Simulation summary

| compound | symmetry | functional | enthalpy of formation [eV/atom] | measured |
|---|---|---|---|---|
| AlN | P42/mnm | DFT (LDA) | -1.68 | AlN (hexagonal, P63mc): formation enthalpy = -318 kJ/mol (298 K) |
| cubic PdPt7 | Fm-3m, No. 225 | DFT (r2SCAN) | -0.02 | - |